According to B2GP-PLYP-D3(BJ)//ωB97X-D3(BJ), gaseous MnCp(CO)2(N2) (name: dicarbonyl(cyclopentadienyl)(dinitrogen)manganese) (remark: not checked against measurements; spin-contaminated; an electronic state is unsure) has an anion vertical detachment energy (the anion is in loosely held pieces) of 1.64 eV.